Crystal & Space group & System & Theory & Remark & Result \\
\hline
cubic V$_{3}$Si & - & -2% biaxial strain in the (111) plane & AM05 & - & density of states within about 0.2 eV of the Fermi level 1.355 states/eV per atom; energy relative to the unstrained cell 9.268 meV/atom; mean in-plane stress, positive in tension -6.740 GPa \\
ScSb & Fm-3m & on the lattice of ScAs & GGA-PBEsol & - & density of states within about 0.2 eV of the Fermi level 0.179 states/eV per atom; mean Fermi velocity 7.899 10⁵ m/s \\
orthorhombic Ni$_{2}$PtCo$_{3}$Fe$_{2}$ & Pmmm, no. 47 & -3% biaxial strain in the (001) plane, other dimensions held & GGA-PBEsol & - & density of states within about 0.2 eV of the Fermi level 0.852 states/eV per atom; spin polarisation near the Fermi level -40.10 %; largest spin moment on one atom 2.640 μB; energy relative to the unstrained cell 34.96 meV/atom; mean in-plane stress, positive in tension -17.60 GPa \\
B2 RuAl & Pm-3m & at 7.5 GPa & GGA-PBE & - & density of states within about 0.2 eV of the Fermi level 0.767 states/eV per atom; mean Fermi velocity 5.709 10⁵ m/s; Drude plasma energy (mean over directions) 7.911 eV; resistivity times mean free path, ρλ (mean over directions) 5.501 10⁻¹⁶ Ω m² \\
rhombohedral TaNbCSi & R3m, no. 160 & - & revTPSS & - & density of states within about 0.2 eV of the Fermi level 0.654 states/eV per atom; mean Fermi velocity 5.016 10⁵ m/s \\
hexagonal MoTiS$_{4}$ & P$\bar{6}$m2, no. 187 & on the lattice of WMoS4 & PBE+D3(BJ) & doubtful & density of states within about 0.2 eV of the Fermi level 0.153 states/eV per atom \\
TiW2 & Fmmm & - & GGA-PBEsol & - & density of states within about 0.2 eV of the Fermi level 0.978 states/eV per atom; mean Fermi velocity 4.627 10⁵ m/s \\
Co3NiSi4 & R3 & at 3 GPa & GGA-PBEsol & - & density of states within about 0.2 eV of the Fermi level 0.384 states/eV per atom \\
orthorhombic ordered CoSi$_{0.5}$Ge$_{0.5}$ & Pmc2$_{1}$, no. 26 & +1.6% uniaxial strain along [100], other dimensions held & LAK & - & density of states within about 0.2 eV of the Fermi level 0.634 states/eV per atom \\
tetragonal CuCoHf$_{2}$ & P4/mmm, no. 123 & - & GGA-PBE & - & density of states within about 0.2 eV of the Fermi level 0.826 states/eV per atom; mean Fermi velocity 3.835 10⁵ m/s \\
orthorhombic SnCuAg$_{2}$ & Pmm2, no. 25 & - & GGA-PBE & - & density of states within about 0.2 eV of the Fermi level 0.271 states/eV per atom \\
trigonal BiSnF & P3m1, no. 156 & - & DFT-LDA & - & density of states within about 0.2 eV of the Fermi level 0.549 states/eV per atom \\
TiNbAl6 & C2/m & -2% biaxial strain in the (100) plane & DFT-LDA & - & density of states within about 0.2 eV of the Fermi level 0.295 states/eV per atom; energy relative to the unstrained cell 13.14 meV/atom; mean in-plane stress, positive in tension -7.038 GPa \\
CuBi & R-3m & on the lattice of CuIn & GGA-PBEsol & - & density of states within about 0.2 eV of the Fermi level 0.312 states/eV per atom; mean Fermi velocity 13.79 10⁵ m/s \\
orthorhombic VTaZrSc & Pmm2, no. 25 & - & revPBE & - & density of states within about 0.2 eV of the Fermi level 1.042 states/eV per atom; mean Fermi velocity 3.172 10⁵ m/s \\
hexagonal MgCo$_{4}$Ge & P$\bar{6}$m2, no. 187 & at 15 GPa & GGA-PBE & - & density of states within about 0.2 eV of the Fermi level 1.476 states/eV per atom; spin polarisation near the Fermi level -60.02 %; largest spin moment on one atom 1.161 μB \\